Relaxed structures from a DFT study of interstitial C at the Si core of the basal 90° Shockley partial in SiC (P63mc)

They can include metastable forms and reference structures, such as a clean host or a free molecule. Learned potentials proposed many of the starting structures, and made any amorphous part.

The defect in the dipole's cell (C449Si448, charge +2), relaxed in r2SCAN:
897
Lattice="19.5304 -20.1947 -1.4829 17.7455 20.1947 1.5496 0 0 12.3107" pbc="T T T"
C 7.012 -2.978 -0.082
Si 5.335 -2.253 -0.095
C 19.109 -17.97 0.001
Si 20.908 -17.344 -0.012
C 20.984 -15.451 0.005
C 15.689 -15.425 0.019
Si 17.468 -14.798 0.015
Si 22.778 -14.827 0.005
C 17.498 -12.908 0.026
C 22.814 -12.922 0.026
Si 15.736 -12.274 0.03
Si 21.042 -12.286 0.027
Si 26.389 -12.319 0.046
C 10.428 -10.409 0.029
C 15.734 -10.398 0.039
C 21.052 -10.39 0.039
C 26.399 -10.399 0.049
Si 13.962 -9.776 0.04
Si 19.272 -9.76 0.042
Si 24.619 -9.752 0.044
C 8.647 -7.949 0.006
Si 10.42 -7.354 0.039
C 31.82 -5.325 0.049
Si 6.936 -4.851 -0.031
C 33.754 -2.821 0.033
Si 32 -2.166 0.043
C 32.313 -0.275 0.039
C 13.941 -7.9 0.052
C 19.251 -7.864 0.054
C 24.617 -7.832 0.051
C 29.976 -7.832 0.058
Si 15.696 -7.258 0.057
Si 21.022 -7.232 0.053
Si 26.4 -7.188 0.054
C 10.413 -5.507 0.061
C 15.645 -5.376 0.075
C 20.971 -5.339 0.062
C 26.392 -5.261 0.058
Si 12.139 -4.818 0.08
Si 17.391 -4.728 0.072
Si 22.738 -4.695 0.06
Si 28.194 -4.611 0.06
C 12.085 -2.934 0.124
C 17.278 -2.836 0.085
C 22.628 -2.799 0.064
C 28.21 -2.644 0.061
Si 15.48 -2.219 0.105
Si 20.794 -2.19 0.07
Si 26.309 -2.089 0.061
C 15.255 -0.335 0.13
C 20.59 -0.305 0.071
C 26.159 -0.183 0.062
Si 18.771 0.324 0.086
Si 29.106 0.575 0.104
Si 10.321 -2.407 0.153
Si 13.426 0.278 0.185
C 9.897 -0.574 0.45
C 8.31 -0.558 1.103
Si 7.892 -2.391 1.443
C 2.93 -0.318 1.435
Si 4.761 0.293 1.379
C 4.938 2.184 1.441
Si 6.779 2.767 1.443
Si 18.254 -17.33 1.542
C 23.656 -15.472 1.54
Si 20.113 -14.811 1.548
Si 7.766 -7.347 1.539
C 7.78 -5.493 1.523
C 4.438 -2.875 1.456
Si 2.716 -2.214 1.467
Si 36.705 0.333 1.547
C 6.82 4.676 1.497
Si 10.431 10.429 1.546
C 15.8 12.309 1.539
C 21.099 12.285 1.537
Si 17.586 12.929 1.535
Si 22.871 12.89 1.537
Si 12.246 12.962 1.54
C 17.646 14.823 1.52
C 22.909 14.765 1.516
Si 14.111 15.474 1.526
Si 19.439 15.451 1.511
C 19.557 17.349 1.485
Si 17.818 17.994 1.496
C 18.328 -15.441 1.551
Si 14.834 -14.772 1.559
C 14.854 -12.895 1.567
C 20.15 -12.913 1.563
C 25.487 -12.946 1.578
Si 13.091 -12.266 1.569
Si 18.383 -12.282 1.567
Si 23.712 -12.297 1.569
C 13.087 -10.405 1.576
C 18.387 -10.394 1.579
C 23.725 -10.39 1.58
Si 11.312 -9.802 1.572
Si 16.613 -9.765 1.581
Si 21.942 -9.755 1.58
Si 27.291 -9.755 1.591
C 11.302 -7.944 1.579
C 16.588 -7.876 1.594
C 21.93 -7.849 1.59
C 27.298 -7.823 1.592
Si 13.053 -7.296 1.593
Si 18.351 -7.243 1.595
Si 23.708 -7.211 1.59
Si 29.083 -7.188 1.597
C 13.02 -5.424 1.615
C 18.296 -5.356 1.607
C 23.672 -5.305 1.595
C 29.103 -5.25 1.597
Si 9.543 -4.916 1.601
Si 14.752 -4.752 1.618
Si 20.053 -4.715 1.603
Si 30.938 -4.68 1.589
Si 25.452 -4.645 1.591
C 14.652 -2.86 1.644
C 19.936 -2.821 1.608
C 31.022 -2.774 1.582
C 25.378 -2.728 1.585
Si 18.124 -2.202 1.621
Si 23.502 -2.158 1.591
Si 34.688 -2.192 1.569
Si 29.24 -2.095 1.581
C 17.923 -0.317 1.627
C 23.274 -0.274 1.578
C 34.909 -0.296 1.564
C 29.72 -0.229 1.552
Si 21.432 0.345 1.593
Si 31.509 0.383 1.566
C 10.51 2.085 1.645
C 15.938 2.202 1.629
C 21.249 2.231 1.594
C 31.593 2.272 1.569
C 26.42 2.406 1.603
Si 12.303 2.768 1.638
Si 17.697 2.839 1.61
Si 22.975 2.887 1.589
Si 33.378 2.888 1.564
Si 28.143 3.05 1.594
C 12.236 4.671 1.597
C 17.614 4.727 1.59
C 22.918 4.766 1.576
C 28.173 4.882 1.569
Si 8.627 5.284 1.56
Si 14.019 5.33 1.592
Si 19.375 5.368 1.582
Si 24.652 5.449 1.569
Si 29.944 5.463 1.577
C 8.636 7.218 1.554
C 13.992 7.239 1.572
C 19.339 7.259 1.569
C 24.639 7.311 1.567
C 29.951 7.324 1.578
Si 12.204 7.86 1.567
Si 17.557 7.88 1.569
Si 22.863 7.903 1.566
Si 28.178 7.935 1.575
C 12.207 9.776 1.552
C 17.55 9.771 1.555
C 22.854 9.771 1.557
Si 15.776 10.405 1.552
Si 21.086 10.4 1.553
Si 26.395 10.386 1.565
C 9.559 -3.087 1.664
Si 12.867 -2.26 1.671
Si 16.105 0.309 1.656
C 12.578 -0.378 1.752
Si 26.674 0.573 1.774
Si 10.705 0.185 1.887
Si 7.494 0.207 2.752
C 5.62 -0.36 2.888
Si 28.828 0.554 2.937
Si 6.936 -4.851 3.047
C 7.012 -2.979 2.996
Si 5.335 -2.253 2.983
Si 2.079 0.321 2.988
C 7.685 2.105 2.971
C 2.241 2.213 3.005
Si 4.058 2.826 2.99
Si 5.931 5.33 3.038
Si 22.072 15.423 3.047
C 16.905 17.358 3.042
C 19.099 -17.971 3.08
Si 20.903 -17.345 3.067
C 20.982 -15.452 3.083
C 15.685 -15.428 3.094
Si 17.463 -14.8 3.093
Si 22.777 -14.828 3.083
C 17.497 -12.909 3.104
C 22.813 -12.922 3.104
Si 15.735 -12.275 3.108
Si 21.041 -12.287 3.104
Si 26.388 -12.319 3.123
C 10.427 -10.415 3.108
C 15.734 -10.398 3.118
C 21.051 -10.391 3.117
C 26.398 -10.398 3.126
Si 13.962 -9.778 3.119
Si 19.272 -9.76 3.12
Si 24.618 -9.752 3.121
C 8.648 -7.95 3.083
C 13.941 -7.901 3.13
C 19.251 -7.863 3.131
C 24.616 -7.831 3.128
C 29.975 -7.831 3.137
Si 10.42 -7.354 3.117
Si 15.696 -7.258 3.135
Si 21.022 -7.232 3.13
Si 26.398 -7.186 3.129
C 10.413 -5.507 3.139
C 20.971 -5.337 3.138
C 26.384 -5.257 3.131
C 31.818 -5.324 3.13
Si 17.392 -4.728 3.149
Si 22.737 -4.694 3.133
Si 28.178 -4.593 3.125
C 22.628 -2.795 3.129
C 33.747 -2.819 3.11
C 28.174 -2.605 3.116
Si 20.793 -2.187 3.141
Si 31.989 -2.166 3.114
Si 26.218 -2.08 3.142
C 20.586 -0.301 3.135
C 32.277 -0.275 3.104
Si 34.069 0.348 3.098
C 18.603 2.216 3.149
C 34.21 2.237 3.1
C 23.844 2.268 3.129
C 29.001 2.405 3.1
Si 9.545 2.691 3.138
Si 20.349 2.855 3.136
Si 25.526 3.012 3.117
Si 30.767 2.952 3.106
C 9.527 4.626 3.116
C 14.935 4.71 3.135
C 20.274 4.739 3.122
C 30.809 4.817 3.107
C 25.531 4.859 3.109
Si 11.32 5.294 3.128
Si 16.707 5.353 3.126
Si 22.024 5.389 3.117
Si 27.284 5.493 3.105
C 11.311 7.219 3.108
C 16.671 7.252 3.11
C 21.995 7.271 3.107
C 27.29 7.341 3.111
Si 9.53 7.86 3.094
Si 14.884 7.87 3.109
Si 20.216 7.887 3.106
Si 25.512 7.924 3.109
C 9.537 9.785 3.085
C 14.883 9.771 3.094
C 20.206 9.769 3.094
C 25.508 9.779 3.104
Si 13.106 10.41 3.09
Si 18.437 10.404 3.091
Si 23.734 10.392 3.095
C 13.128 12.325 3.081
C 18.457 12.3 3.077
C 23.738 12.262 3.08
Si 14.923 12.938 3.078
Si 20.234 12.919 3.073
C 14.98 14.836 3.067
C 20.289 14.808 3.055
Si 16.786 15.461 3.059
C 15.645 -5.375 3.153
Si 12.139 -4.818 3.158
C 12.085 -2.934 3.201
C 17.279 -2.835 3.162
Si 10.321 -2.407 3.231
Si 15.481 -2.219 3.182
C 15.257 -0.334 3.206
C 25.79 -0.224 3.185
Si 18.769 0.325 3.156
Si 24.011 0.378 3.152
C 13.245 2.17 3.188
Si 15.017 2.818 3.165
Si 13.427 0.278 3.261
C 9.898 -0.574 3.527
C 8.311 -0.558 4.181
C 4.439 -2.875 4.535
Si 7.892 -2.391 4.521
Si 2.717 -2.214 4.545
C 2.933 -0.318 4.514
C 29.662 -0.232 4.455
Si 4.762 0.293 4.457
C 4.938 2.183 4.519
Si 6.779 2.767 4.521
Si 18.242 -17.333 4.621
C 23.656 -15.472 4.618
C 18.322 -15.444 4.629
Si 14.827 -14.78 4.634
Si 20.11 -14.813 4.626
C 14.852 -12.9 4.644
C 20.149 -12.914 4.64
Si 13.089 -12.271 4.647
Si 18.382 -12.283 4.644
Si 23.712 -12.298 4.647
Si 11.312 -9.804 4.65
Si 7.767 -7.348 4.617
C 7.78 -5.494 4.6
Si 34.671 -2.189 4.648
Si 29.216 -2.072 4.627
C 34.87 -0.293 4.649
Si 36.686 0.333 4.628
Si 31.423 0.387 4.608
C 31.584 2.268 4.632
C 26.372 2.449 4.646
Si 33.363 2.884 4.636
Si 28.118 3.069 4.61
C 6.82 4.676 4.575
C 28.166 4.894 4.637
Si 8.627 5.284 4.638
Si 29.944 5.459 4.646
C 8.636 7.218 4.632
C 19.338 7.259 4.647
Si 12.204 7.86 4.645
Si 17.556 7.88 4.646
Si 22.864 7.901 4.646
C 12.207 9.776 4.631
C 17.55 9.771 4.633
C 22.855 9.769 4.636
Si 10.431 10.43 4.624
Si 15.776 10.405 4.631
Si 21.086 10.4 4.631
Si 26.395 10.385 4.644
C 15.8 12.309 4.619
C 21.099 12.285 4.615
Si 17.586 12.93 4.615
Si 22.871 12.89 4.615
Si 12.245 12.964 4.619
C 17.645 14.824 4.601
C 22.909 14.765 4.594
Si 14.108 15.476 4.605
Si 19.438 15.451 4.591
C 19.556 17.349 4.565
Si 17.817 17.994 4.577
C 18.009 19.891 4.569
C 25.487 -12.946 4.655
C 13.086 -10.408 4.655
C 18.387 -10.395 4.656
C 23.724 -10.39 4.657
Si 16.613 -9.765 4.659
Si 21.941 -9.757 4.658
Si 27.29 -9.754 4.668
C 11.302 -7.945 4.656
C 16.588 -7.876 4.671
C 21.927 -7.851 4.668
C 27.295 -7.82 4.669
Si 13.054 -7.296 4.67
Si 18.351 -7.243 4.672
Si 23.704 -7.214 4.667
Si 29.079 -7.183 4.671
C 13.02 -5.424 4.692
C 18.296 -5.355 4.684
C 23.663 -5.312 4.672
C 29.092 -5.237 4.668
Si 9.543 -4.916 4.679
Si 14.753 -4.752 4.696
Si 20.053 -4.714 4.68
Si 25.438 -4.656 4.669
Si 30.927 -4.67 4.663
C 9.559 -3.087 4.742
C 14.654 -2.859 4.721
C 19.938 -2.819 4.684
C 25.341 -2.755 4.667
C 31 -2.767 4.652
Si 12.868 -2.26 4.749
Si 18.125 -2.201 4.698
Si 23.469 -2.157 4.674
C 17.923 -0.315 4.703
C 23.181 -0.278 4.677
Si 16.105 0.309 4.732
Si 21.391 0.341 4.684
Si 26.49 0.595 4.704
C 10.51 2.085 4.723
C 15.937 2.202 4.707
C 21.237 2.232 4.678
Si 12.303 2.768 4.716
Si 17.696 2.838 4.688
Si 22.966 2.888 4.67
C 12.237 4.671 4.675
C 17.613 4.726 4.667
C 22.915 4.767 4.659
Si 14.019 5.33 4.67
Si 19.374 5.368 4.66
Si 24.653 5.443 4.658
C 13.992 7.238 4.65
C 24.641 7.307 4.651
C 29.952 7.321 4.655
Si 28.177 7.927 4.655
C 12.58 -0.378 4.829
Si 10.706 0.185 4.965
Si 28.6 0.642 5.589
Si 7.495 0.207 5.83
C 5.622 -0.36 5.965
C 7.686 2.105 6.049
Si 20.902 -17.346 6.143
Si 6.936 -4.851 6.125
C 7.013 -2.979 6.074
Si 5.336 -2.253 6.06
Si 2.076 0.321 6.063
C 2.239 2.212 6.082
C 28.975 2.39 6.12
Si 4.057 2.826 6.067
Si 5.93 5.33 6.115
C 14.975 14.841 6.148
C 20.29 14.808 6.133
Si 22.072 15.423 6.125
Si 16.782 15.463 6.138
C 16.893 17.363 6.122
C 19.096 -17.971 6.155
C 20.98 -15.452 6.16
C 15.679 -15.429 6.174
Si 17.46 -14.802 6.17
Si 22.776 -14.828 6.16
C 17.496 -12.911 6.181
C 22.813 -12.922 6.181
Si 15.735 -12.276 6.184
Si 21.041 -12.288 6.182
Si 26.388 -12.319 6.201
C 10.428 -10.418 6.185
C 15.734 -10.399 6.195
C 21.051 -10.392 6.194
C 26.398 -10.398 6.204
Si 13.962 -9.778 6.195
Si 19.271 -9.761 6.197
Si 24.617 -9.752 6.199
C 8.648 -7.951 6.161
C 13.941 -7.901 6.207
C 19.25 -7.864 6.209
C 24.614 -7.832 6.206
C 29.971 -7.824 6.213
Si 10.42 -7.355 6.194
Si 15.696 -7.258 6.213
Si 21.02 -7.233 6.208
Si 26.395 -7.188 6.207
C 10.413 -5.508 6.216
C 15.646 -5.375 6.23
C 20.968 -5.339 6.217
C 26.379 -5.259 6.208
C 31.806 -5.309 6.21
Si 12.14 -4.818 6.235
Si 17.393 -4.727 6.227
Si 22.734 -4.697 6.214
Si 28.168 -4.599 6.2
C 17.282 -2.834 6.241
C 22.617 -2.8 6.217
C 33.718 -2.806 6.191
C 28.156 -2.591 6.189
Si 20.785 -2.186 6.225
Si 26.185 -2.082 6.198
Si 31.95 -2.148 6.185
C 20.561 -0.303 6.228
C 32.168 -0.259 6.19
C 25.747 -0.223 6.207
Si 18.758 0.324 6.242
Si 23.975 0.375 6.217
Si 34.014 0.352 6.182
C 18.599 2.216 6.229
C 34.19 2.237 6.179
C 23.846 2.266 6.211
Si 9.545 2.691 6.215
Si 15.018 2.817 6.244
Si 20.344 2.856 6.217
Si 30.75 2.933 6.161
Si 25.544 2.983 6.202
C 9.528 4.626 6.194
C 14.935 4.709 6.213
C 20.271 4.74 6.202
C 25.539 4.836 6.204
C 30.8 4.802 6.181
Si 11.32 5.294 6.205
Si 16.707 5.353 6.205
Si 22.021 5.389 6.197
Si 27.295 5.465 6.196
C 11.31 7.219 6.185
C 16.671 7.252 6.188
C 21.993 7.271 6.186
C 27.294 7.322 6.195
Si 9.53 7.86 6.172
Si 14.883 7.871 6.186
Si 20.216 7.887 6.184
Si 25.517 7.918 6.19
C 9.536 9.787 6.162
C 14.881 9.772 6.172
C 20.206 9.769 6.172
C 25.511 9.774 6.183
Si 13.105 10.413 6.169
Si 18.437 10.404 6.169
Si 23.736 10.389 6.173
C 13.126 12.329 6.161
C 18.458 12.3 6.155
C 23.739 12.26 6.158
Si 14.922 12.941 6.157
Si 20.235 12.919 6.151
C 12.085 -2.934 6.279
Si 10.321 -2.407 6.308
Si 15.483 -2.218 6.26
C 15.26 -0.334 6.285
Si 13.429 0.278 6.34
C 13.245 2.17 6.266
C 9.898 -0.574 6.605
C 8.311 -0.559 7.258
C 28.354 0.045 7.282
Si 4.762 0.292 7.533
C 4.438 -2.875 7.611
Si 7.892 -2.391 7.598
Si 2.717 -2.214 7.621
C 2.932 -0.319 7.589
C 4.938 2.183 7.596
Si 6.779 2.767 7.598
C 19.554 17.349 7.642
C 18.004 19.891 7.642
Si 18.245 -17.331 7.696
C 23.656 -15.472 7.695
C 18.323 -15.442 7.706
Si 14.833 -14.774 7.716
Si 20.11 -14.812 7.703
C 14.855 -12.897 7.723
C 20.149 -12.914 7.718
C 25.487 -12.946 7.733
Si 13.091 -12.271 7.722
Si 18.382 -12.283 7.722
Si 23.712 -12.298 7.724
C 13.087 -10.408 7.73
C 18.387 -10.395 7.734
C 23.724 -10.39 7.735
Si 11.313 -9.804 7.726
Si 16.613 -9.765 7.736
Si 21.941 -9.757 7.735
Si 27.29 -9.754 7.746
C 11.302 -7.945 7.733
C 16.588 -7.876 7.749
C 21.927 -7.851 7.745
C 27.293 -7.82 7.747
Si 7.767 -7.348 7.694
Si 13.054 -7.296 7.747
Si 18.351 -7.243 7.75
Si 23.703 -7.215 7.746
C 7.78 -5.494 7.678
C 29.081 -5.231 7.75
Si 25.439 -4.657 7.749
Si 30.91 -4.664 7.743
C 25.347 -2.752 7.749
C 30.959 -2.718 7.738
Si 34.667 -2.187 7.72
C 34.863 -0.292 7.711
Si 36.682 0.334 7.697
Si 31.364 0.404 7.738
Si 26.533 0.47 7.709
C 26.439 2.339 7.728
C 31.55 2.277 7.721
Si 22.967 2.886 7.746
Si 33.35 2.883 7.716
Si 28.169 2.97 7.721
C 6.82 4.676 7.652
C 17.613 4.726 7.747
C 22.915 4.765 7.737
C 28.181 4.827 7.727
Si 8.627 5.284 7.715
Si 14.019 5.33 7.747
Si 19.374 5.368 7.739
Si 24.653 5.442 7.734
Si 29.945 5.441 7.727
C 8.635 7.218 7.71
C 13.991 7.239 7.728
C 19.338 7.259 7.725
C 24.639 7.305 7.728
C 29.95 7.309 7.733
Si 12.203 7.861 7.722
Si 17.556 7.88 7.724
Si 22.864 7.9 7.724
Si 28.179 7.923 7.732
C 12.205 9.777 7.708
C 17.55 9.771 7.711
C 22.855 9.769 7.713
Si 10.429 10.432 7.701
Si 15.776 10.406 7.709
Si 21.087 10.399 7.708
Si 26.397 10.383 7.721
C 15.8 12.309 7.696
C 21.1 12.284 7.693
Si 17.586 12.93 7.692
Si 22.872 12.889 7.692
Si 12.241 12.97 7.698
C 17.645 14.825 7.677
C 22.91 14.764 7.672
Si 14.098 15.485 7.683
Si 19.438 15.452 7.668
Si 17.813 17.995 7.653
Si 29.076 -7.183 7.75
C 13.02 -5.424 7.77
C 18.297 -5.355 7.763
C 23.664 -5.311 7.752
Si 9.543 -4.916 7.756
Si 14.753 -4.752 7.774
Si 20.053 -4.714 7.76
C 9.559 -3.087 7.819
C 14.654 -2.859 7.799
C 19.938 -2.819 7.769
Si 12.868 -2.26 7.826
Si 18.125 -2.201 7.78
Si 23.47 -2.16 7.757
Si 29.121 -2.16 7.78
C 17.923 -0.316 7.791
C 23.181 -0.282 7.759
Si 16.105 0.309 7.815
Si 21.392 0.34 7.766
C 10.51 2.085 7.8
C 15.937 2.202 7.787
C 21.238 2.231 7.756
Si 12.303 2.768 7.794
Si 17.696 2.838 7.769
C 12.236 4.671 7.752
C 12.58 -0.378 7.907
Si 10.706 0.185 8.043
C 29.493 -0.138 8.059
Si 7.494 0.207 8.907
C 5.621 -0.36 9.043
Si 5.336 -2.253 9.137
Si 2.077 0.321 9.137
C 7.686 2.105 9.127
Si 4.058 2.826 9.144
C 19.102 -17.97 9.23
Si 20.905 -17.345 9.219
C 20.982 -15.451 9.238
Si 17.466 -14.798 9.25
Si 22.777 -14.828 9.238
C 8.648 -7.95 9.238
Si 6.936 -4.851 9.202
C 7.013 -2.979 9.151
C 2.24 2.212 9.157
Si 5.931 5.33 9.193
Si 9.53 7.86 9.249
C 9.536 9.787 9.239
C 14.881 9.772 9.249
C 20.207 9.768 9.249
Si 13.105 10.412 9.245
Si 18.437 10.404 9.247
C 13.126 12.329 9.234
C 18.458 12.3 9.232
C 23.74 12.26 9.235
Si 14.922 12.942 9.232
Si 20.235 12.919 9.228
C 14.974 14.843 9.22
C 20.29 14.808 9.209
Si 22.073 15.423 9.202
Si 16.781 15.464 9.213
C 16.89 17.364 9.196
C 15.688 -15.425 9.254
C 17.497 -12.908 9.26
C 22.814 -12.922 9.259
Si 15.736 -12.275 9.263
Si 21.042 -12.287 9.259
Si 26.388 -12.319 9.278
C 10.428 -10.415 9.261
C 15.735 -10.398 9.273
C 21.051 -10.391 9.272
C 26.398 -10.398 9.282
Si 13.962 -9.778 9.272
Si 19.272 -9.76 9.275
Si 24.617 -9.753 9.277
C 13.941 -7.901 9.285
C 19.251 -7.863 9.287
C 24.614 -7.833 9.284
C 29.973 -7.828 9.288
Si 10.42 -7.354 9.271
Si 15.696 -7.258 9.29
Si 21.022 -7.232 9.286
Si 26.395 -7.189 9.288
C 10.413 -5.507 9.293
C 15.645 -5.376 9.308
C 20.971 -5.338 9.296
C 26.378 -5.26 9.292
C 31.81 -5.312 9.275
Si 12.139 -4.818 9.313
Si 17.392 -4.728 9.306
Si 22.738 -4.695 9.296
Si 28.169 -4.61 9.306
C 17.279 -2.836 9.32
C 22.63 -2.796 9.306
C 33.728 -2.81 9.262
C 28.153 -2.62 9.325
Si 15.481 -2.219 9.338
Si 20.793 -2.188 9.309
Si 31.967 -2.152 9.278
Si 26.202 -2.099 9.293
C 20.587 -0.303 9.32
C 32.212 -0.261 9.259
C 25.803 -0.243 9.251
Si 18.769 0.324 9.328
Si 24.017 0.371 9.276
Si 34.038 0.352 9.251
C 13.245 2.17 9.344
C 18.604 2.215 9.31
C 34.193 2.238 9.253
C 23.864 2.26 9.277
C 29.012 2.388 9.302
Si 9.545 2.691 9.293
Si 15.017 2.818 9.322
Si 20.35 2.854 9.296
Si 30.768 2.95 9.275
Si 25.563 2.97 9.263
C 9.527 4.625 9.272
C 14.934 4.71 9.291
C 20.273 4.739 9.281
C 25.546 4.825 9.261
C 30.81 4.813 9.271
Si 11.32 5.294 9.283
Si 16.706 5.354 9.283
Si 22.023 5.387 9.274
Si 27.3 5.46 9.262
C 11.31 7.219 9.263
C 16.67 7.252 9.266
C 21.994 7.27 9.264
C 27.296 7.318 9.267
Si 14.883 7.871 9.264
Si 20.216 7.886 9.262
Si 25.519 7.916 9.264
C 25.512 9.773 9.26
Si 23.737 10.389 9.25
C 12.085 -2.934 9.356
Si 10.321 -2.407 9.386
C 15.256 -0.334 9.364
Si 13.427 0.278 9.418
Si 28.826 0.571 9.645
C 9.898 -0.574 9.682
C 8.31 -0.559 10.336
Si 4.762 0.293 10.61
C 4.438 -2.875 10.688
Si 7.892 -2.391 10.676
Si 2.716 -2.214 10.698
C 2.932 -0.318 10.665
Si 26.661 0.568 10.672
C 4.938 2.184 10.673
Si 6.779 2.767 10.676
C 6.82 4.676 10.73
C 22.909 14.765 10.749
Si 19.438 15.452 10.744
C 19.555 17.349 10.717
Si 17.814 17.994 10.727
C 18.007 19.891 10.711
Si 18.258 -17.329 10.776
C 23.657 -15.471 10.773
C 18.33 -15.44 10.785
Si 14.835 -14.776 10.794
Si 20.114 -14.81 10.781
C 14.852 -12.898 10.801
C 20.151 -12.913 10.796
C 25.487 -12.946 10.811
Si 13.091 -12.265 10.802
Si 18.384 -12.281 10.8
Si 23.712 -12.297 10.802
C 13.087 -10.405 10.809
C 18.388 -10.394 10.812
C 23.725 -10.39 10.813
Si 11.312 -9.802 10.803
Si 16.613 -9.764 10.814
Si 21.942 -9.756 10.813
Si 27.291 -9.755 10.824
C 11.302 -7.944 10.811
C 16.588 -7.876 10.827
C 21.929 -7.85 10.823
C 27.296 -7.823 10.825
Si 7.766 -7.347 10.771
Si 13.054 -7.296 10.825
Si 18.351 -7.243 10.828
Si 23.707 -7.213 10.825
Si 29.083 -7.19 10.829
C 7.78 -5.493 10.755
C 13.02 -5.424 10.847
C 18.296 -5.356 10.841
C 23.67 -5.308 10.832
C 29.101 -5.252 10.828
Si 9.543 -4.916 10.834
Si 20.053 -4.716 10.837
Si 25.448 -4.651 10.838
Si 30.935 -4.679 10.823
C 19.937 -2.822 10.846
C 31.017 -2.774 10.817
Si 23.501 -2.161 10.845
Si 34.679 -2.19 10.797
C 34.888 -0.293 10.781
Si 36.695 0.333 10.771
Si 31.499 0.388 10.839
C 21.256 2.231 10.834
C 31.592 2.273 10.814
C 26.424 2.401 10.804
Si 17.696 2.839 10.846
Si 22.986 2.884 10.818
Si 33.375 2.889 10.802
Si 28.147 3.049 10.804
C 12.236 4.671 10.83
C 17.613 4.727 10.824
C 22.922 4.762 10.812
C 28.176 4.877 10.815
Si 8.627 5.284 10.793
Si 14.019 5.33 10.825
Si 19.374 5.368 10.816
Si 24.662 5.433 10.806
Si 29.947 5.459 10.805
C 8.635 7.218 10.787
C 13.991 7.239 10.805
C 19.338 7.259 10.802
C 24.644 7.299 10.802
C 29.953 7.32 10.812
Si 12.203 7.86 10.8
Si 17.556 7.88 10.802
Si 22.866 7.898 10.8
Si 28.178 7.926 10.807
C 12.206 9.777 10.785
C 17.55 9.771 10.788
C 22.857 9.767 10.791
Si 10.43 10.43 10.778
Si 15.776 10.405 10.785
Si 21.088 10.399 10.786
Si 26.396 10.385 10.798
C 15.8 12.309 10.771
C 21.1 12.284 10.77
Si 17.586 12.93 10.768
Si 22.872 12.889 10.77
Si 12.242 12.968 10.769
C 17.645 14.824 10.752
Si 14.102 15.482 10.757
Si 14.752 -4.752 10.851
C 9.559 -3.087 10.897
C 14.652 -2.86 10.877
C 25.373 -2.737 10.851
Si 12.867 -2.26 10.904
Si 18.124 -2.203 10.857
Si 29.238 -2.101 10.86
C 17.922 -0.317 10.867
C 23.28 -0.275 10.855
Si 16.105 0.309 10.892
Si 21.435 0.344 10.854
C 10.509 2.085 10.878
C 15.937 2.202 10.864
Si 12.303 2.768 10.871
C 12.578 -0.378 10.985
C 29.726 -0.242 10.972
Si 10.705 0.185 11.12
Si 7.493 0.207 11.985
C 5.619 -0.359 12.121
Si 2.079 0.321 12.215
C 7.685 2.105 12.204
C 2.241 2.213 12.235
Si 4.058 2.826 12.222
Si 34.09 0.346 12.337
C 34.216 2.238 12.335
Si 30.786 2.952 12.349
C 9.527 4.626 12.349
C 25.547 4.835 12.348
C 30.8 4.811 12.347
Si 5.931 5.33 12.271
Si 22.024 5.388 12.348
Si 27.293 5.486 12.346
C 11.31 7.219 12.34
C 16.67 7.252 12.343
C 21.994 7.27 12.339
C 27.292 7.336 12.347
Si 9.53 7.86 12.327
Si 14.883 7.871 12.342
Si 20.216 7.887 12.338
Si 25.515 7.923 12.34
C 9.537 9.786 12.317
C 14.882 9.772 12.327
C 20.207 9.769 12.327
C 25.509 9.778 12.336
Si 13.105 10.412 12.322
Si 18.437 10.404 12.324
Si 23.735 10.391 12.328
C 13.126 12.329 12.31
C 18.457 12.3 12.309
C 23.739 12.262 12.313
Si 14.922 12.94 12.308
Si 20.235 12.919 12.305
C 14.977 14.839 12.295
C 20.29 14.808 12.286
Si 22.072 15.423 12.28
Si 16.784 15.462 12.289
C 16.898 17.361 12.271
Si 24.125 0.41 12.373
C 13.245 2.17 12.421
C 18.606 2.215 12.383
C 23.878 2.272 12.362
C 28.972 2.375 12.358
Si 9.545 2.691 12.37
Si 15.017 2.818 12.399
Si 20.352 2.856 12.369
Si 25.573 2.979 12.357
C 14.934 4.71 12.368
C 20.274 4.739 12.355
Si 11.32 5.294 12.36
Si 16.706 5.354 12.36
C 18.011 19.891 13.791
